Calculated properties

Compound	Case	Theory	Height of the Ir atom above its initial position at 16.89 fs [Å]	Height of the Ir atom above its initial position at 35.63 fs [Å]	Height of the Ir atom above its initial position at 52.81 fs [Å]	Height of the Ir atom above its initial position at 76.56 fs [Å]	Height of the Ir atom above its initial position at 106.38 fs [Å]	Height of the Ir atom above its initial position at 142.19 fs [Å]
pristine Ir(111)	recoil ejection of Ir from the surface, kick along the outward normal to the Ir atom, which has 9 Ir-Ir bonds to the surface and is outermost, 0.76 nm² cell at 0 K, one trajectory after a recoil of 9.783 eV	r2SCAN molecular dynamics	0.52	1.06	1.50	2.03	2.56	3.04